Computed values

With r2SCAN+rVV10, we obtain for amorphous antimony-tellurium (58 at.% Sb and 42 at.% Te) (remark: a learned potential made the glass) a density (d) of 6.025 g/cm3, a Young's modulus (Y) of 25.1 GPa, a mean coordination number (MCN) of 2.79, a bond length (mean) of 2.910 Å and an energy of formation of 0.0462 eV/atom.
Calculations on amorphous Ta19Hf11.2O69.8 with r2SCAN+rVV10 (remark: a learned potential made the glass) yield a density (d) of 8.126 g/cm3, a Young's modulus (Y) of 104 GPa, an average cation coordination number of 5.89, a bond length (mean) of 2.019 Å and an energy of formation of -3.25 eV/atom.
With r2SCAN+rVV10, we obtain for amorphous As27In15S58 (remark: a learned potential made the glass) a density (d) of 3.685 g/cm3, a Young's modulus (Y) of 23.2 GPa, a mean coordination number (MCN) of 2.98, a bond length (mean) of 2.441 Å and an energy of formation of -0.272 eV/atom.
Calculations on amorphous Sn44In30Zn26 oxide with r2SCAN+rVV10 (remark: a learned potential made the glass) yield a density (d) of 6.530 g/cm3, a Young's modulus (Y) of 121 GPa, an average cation coordination number of 5.39, a bond length (mean) of 2.079 Å and an energy of formation of -1.74 eV/atom.
Calculations on amorphous As28Ge12Te45.6Se14.4 with a learned potential yield a mass per unit volume of 5.011 g/cm3, a number of atoms per unit volume of 30.40 atoms/nm³ and an average CN of 2.601.
With a learned potential, we obtain for amorphous Si31.7Ti3.3Y1.8O43.5N19.6 a mass per unit volume of 2.762 g/cm3, a number of atoms per unit volume of 76.11 atoms/nm³ and an average cation coordination number of 4.16.
Calculations on amorphous Zr44Si29Hf27 oxide with r2SCAN+rVV10 (remark: a learned potential made the glass) yield a density (d) of 5.607 g/cm3, a Young's modulus (Y) of 113 GPa, an average cation coordination number of 5.64, a bond length (mean) of 2.021 Å and an energy of formation of -3.45 eV/atom.
Calculations on amorphous cobalt-boron-phosphorus (60 at.% Co, 28 at.% B and 12 at.% P) with r2SCAN (remark: a learned potential made the glass) yield a density (d) of 7.540 g/cm3, a mean coordination number (MCN) of 11.1, a bond length (mean) of 2.327 Å and an energy of formation of -0.114 eV/atom.
Calculations on amorphous Hf27.3Zr10.1O38.2N24.4 with r2SCAN+rVV10 (remark: a learned potential made the glass) yield a density (d) of 8.742 g/cm3, a Young's modulus (Y) of 154 GPa, an average cation coordination number of 5.99, a bond length (mean) of 2.135 Å and an energy of formation of -2.88 eV/atom.
With r2SCAN+rVV10, we obtain for amorphous silicon-tellurium-selenium-sulfur (22 at.% Si, 28 at.% Te, 23 at.% Se and 27 at.% S) (remark: a learned potential made the glass) a density (d) of 3.604 g/cm3, a Young's modulus (Y) of 14.2 GPa, a mean coordination number (MCN) of 2.47, a bond length (mean) of 2.346 Å and an energy of formation of -0.319 eV/atom.
With r2SCAN+rVV10, we obtain for amorphous Ta15.9Nb11.2Zr1.7O71.2 (remark: a learned potential made the glass) a density (d) of 6.051 g/cm3, a Young's modulus (Y) of 80.6 GPa, an average cation coordination number of 5.66, a bond length (mean) of 1.966 Å and an energy of formation of -2.98 eV/atom.
With r2SCAN+rVV10, we obtain for amorphous arsenic-tellurium (33 at.% As and 67 at.% Te) (remark: a learned potential made the glass) a density (d) of 5.450 g/cm3, a Young's modulus (Y) of 18.0 GPa, a mean coordination number (MCN) of 2.43, a bond length (mean) of 2.694 Å and an energy of formation of 0.122 eV/atom.
With r2SCAN+rVV10, we obtain for amorphous Si17.7La12Ti5.7O64.7 (remark: a learned potential made the glass) a density (d) of 4.164 g/cm3, a Young's modulus (Y) of 73.5 GPa, an average cation coordination number of 5.36, a bond length (mean) of 2.088 Å and an energy of formation of -3.32 eV/atom.
With r2SCAN+rVV10, we obtain for amorphous La26.8Zr11O62.2 (remark: a learned potential made the glass) a density (d) of 6.034 g/cm3, a Young's modulus (Y) of 92.4 GPa, an average cation coordination number of 6.48, a bond length (mean) of 2.382 Å and an energy of formation of -3.71 eV/atom.
Calculations on amorphous Hf15.7Ti10.4Al8.7O65.2 with r2SCAN+rVV10 (remark: a learned potential made the glass) yield a density (d) of 6.543 g/cm3, a Young's modulus (Y) of 136 GPa, an average cation coordination number of 5.77, a bond length (mean) of 1.999 Å and an energy of formation of -3.48 eV/atom.
With r2SCAN+rVV10, we obtain for amorphous Ge48Si16S36 (remark: a learned potential made the glass) a density (d) of 3.585 g/cm3, a Young's modulus (Y) of 49.9 GPa, a mean coordination number (MCN) of 3.27, a bond length (mean) of 2.351 Å and an energy of formation of -0.154 eV/atom.
With r2SCAN+rVV10, we obtain for amorphous Si27Al4.7P2O66.2 (remark: a learned potential made the glass) a density (d) of 2.284 g/cm3, a Young's modulus (Y) of 70.3 GPa, an average cation coordination number of 4.00, a bond length (mean) of 1.630 Å and an energy of formation of -2.94 eV/atom.
Calculations on amorphous Sn24.9Ga10.2O65 with r2SCAN+rVV10 (remark: a learned potential made the glass) yield a density (d) of 6.227 g/cm3, a Young's modulus (Y) of 127 GPa, an average cation coordination number of 5.56, a bond length (mean) of 2.031 Å and an energy of formation of -1.79 eV/atom.
With r2SCAN+rVV10, we obtain for amorphous Y19.6Zr10.7Nb5.4O64.3 (remark: a learned potential made the glass) a density (d) of 5.264 g/cm3, a Young's modulus (Y) of 123 GPa, an average cation coordination number of 6.45, a bond length (mean) of 2.212 Å and an energy of formation of -3.65 eV/atom.
With a learned potential, we obtain for amorphous Sb24Si16Se34.2Te25.8 a mass per unit volume of 4.569 g/cm3, a number of atoms per unit volume of 29.38 atoms/nm³ and an average CN of 2.727.
Calculations on amorphous zirconium-nickel-nitrogen (51 at.% Zr, 10 at.% Ni and 39 at.% N) with r2SCAN (remark: a learned potential made the glass) yield a density (d) of 6.566 g/cm3, a mean coordination number (MCN) of 9.41, a bond length (mean) of 2.712 Å and an energy of formation of -1.25 eV/atom.
With r2SCAN, we obtain for amorphous nickel-phosphorus (81 at.% Ni and 19 at.% P) (remark: a learned potential made the glass) a density (d) of 8.241 g/cm3, a mean coordination number (MCN) of 11.9, a bond length (mean) of 2.455 Å and an energy of formation of -0.229 eV/atom.
With r2SCAN, we obtain for amorphous nickel-zirconium (61 at.% Ni and 39 at.% Zr) (remark: a learned potential made the glass) a density (d) of 7.904 g/cm3, a mean coordination number (MCN) of 11.9, a bond length (mean) of 2.761 Å and an energy of formation of -0.340 eV/atom.
With r2SCAN+rVV10, we obtain for amorphous Al22.6Ca21.7O55.7 (remark: a learned potential made the glass) a density (d) of 2.934 g/cm3, a Young's modulus (Y) of 87.4 GPa, an average cation coordination number of 4.98, a bond length (mean) of 2.129 Å and an energy of formation of -3.27 eV/atom.